Computed values

triclinic Cu2Mn3V(PO4)6 (space group P1) was studied in r2SCAN+U, where its energy above hull equals 62 meV/atom and its density equals 3.56 g/cm³. hexagonal Hf4InAsN2 (space group P-6m2) was studied in r²SCAN, where its volume equals 16.0 Å³/atom. rhombohedral Ca7In10 (space group R-3m) was studied in r²SCAN, where its interband ε2 (0.5 eV) equals 68, its interband ε2 (0.75 eV) equals 52, its interband ε2 (1 eV) equals 41, its interband ε2 (1.25 eV) equals 33, its interband ε2 (1.5 eV) equals 27 and its interband ε2 (2 eV) equals 22. Within r²SCAN, Hf4AlC2P (space group P-6m2) is found to have a states at the Fermi level of 0.37 per eV per atom. La8CuZn2 (space group C2/m) was studied in r²SCAN, where its bulk modulus equals 35 GPa. tetragonal Ti2Ni2Cu (space group P4/mbm) was studied in r²SCAN, where its calculated band gap equals 0.00 eV. monoclinic Co(BC4N4)2·2H2O (space group C2) was studied in r2SCAN+rVV10, where its other spins edge below the valence band top equals 0.83 eV and its other spins edge above the conduction band bottom equals 1.93 eV. orthorhombic K6ZnP5 (space group Pmmn) was studied in r2SCAN+rVV10, where its volume equals 28.7 Å³/atom. Within r²SCAN, cubic ZnF3 (space group Pm-3m) is found to have a reflectance (450 nm) of 80 %, a reflectance (550 nm) of 84 %, a reflectance (633 nm) of 71 % and a reflectance (650 nm) of 70 %. triclinic (C2H10N2)(C4H2O4) (space group P-1) was studied in r2SCAN+rVV10, where its bulk modulus equals 28 GPa. C11H15NO4 (space group P21) was studied in r2SCAN+rVV10, where its mean electron effective mass equals 13.00 m_e. Within r²SCAN, tetragonal Ti5CoAs2 (space group I4/mcm) is found to have a resistivity times mean free path along worst axis of 25.6 ×10⁻¹⁶ Ω m² and a spin polarisation of current of -6 %. trigonal WFeP8 (space group P-31c) was studied in r²SCAN, where its nearest neighbours (Fe–P) equals 2.23 Å, its nearest neighbours (P–P) equals 2.24 Å and its nearest neighbours (W–P) equals 2.49 Å. Within r²SCAN, tetragonal ordered Cu3Ge0.5Si0.5 (space group P4/mmm) is found to have a mean Bader charge (Cu) of 0.02 e, a mean Bader charge (Ge) of -0.12 e and a mean Bader charge (Si) of 0.02 e. orthorhombic chromium pentafluoride (space group Pnma) was studied in r2SCAN+U+rVV10, where its net magnetic moment equals 0.00 μB/atom. tetragonal germanium phosphide was studied in r²SCAN, where its states at the Fermi level per eV per atom of its element (Ge 4s) equals 0.081, its states at the Fermi level per eV per atom of its element (Ge 4p) equals 0.14 and its states at the Fermi level per eV per atom of its element (P 3p) equals 0.13. monoclinic C5H3Cl2HgI2N (space group C2/c) was studied in r2SCAN+rVV10, where its nearest neighbours (C–H) equals 1.08 Å, its nearest neighbours (C–N) equals 1.33 Å, its nearest neighbours (C–C) equals 1.39 Å, its nearest neighbours (C–Cl) equals 1.72 Å, its nearest neighbours (Hg–N) equals 2.52 Å and its nearest neighbours (Hg–I) equals 2.66 Å. orthorhombic Mg2PaNpO8 (space group Cmmm) was studied in r2SCAN with spin–orbit coupling, where its valence spin splitting equals 0.00 meV, its valence spin splitting coefficient α equals 0.00 eV Å, its conduction spin splitting equals 0.00 meV and its conduction spin splitting coefficient α equals 0.00 eV Å. monoclinic CoIr (space group C2/m) was studied in r²SCAN, where its bulk modulus equals 265 GPa. tetragonal CeGdZn2As2O2 (space group P4mm) was studied in r²SCAN, where its calculated band gap equals 0.12 eV. cubic TaNiIrAl (space group F-43m) was studied in r²SCAN, where its plasma frequency equals 2.88 eV, its rms Fermi velocity equals 2.73 ×10⁵ m/s, its resistivity times mean free path equals 17.2 ×10⁻¹⁶ Ω m² and its spin polarisation of current equals -71 %. Within r²SCAN, CaZn3Al (space group I4mm) is found to have a plasma frequency of 6.67 eV, a rms Fermi velocity of 9.13 ×10⁵ m/s, a resistivity times mean free path of 10.5 ×10⁻¹⁶ Ω m², a lowest plasma frequency of 6.51 eV, a highest plasma frequency of 6.98 eV and a resistivity times mean free path along best axis of 10.4 ×10⁻¹⁶ Ω m². monoclinic TlV5Se8 (space group Cm) was studied in r²SCAN, where its mean Bader charge (Tl) equals 0.66 e, its mean Bader charge (V) equals 1.37 e and its mean Bader charge (Se) equals -0.94 e. Within r²SCAN, cubic HfCoCuSn (space group F-43m) is found to have a log moment slope with log volume of 4.44 and a hydrostatic bulk modulus of 151 GPa.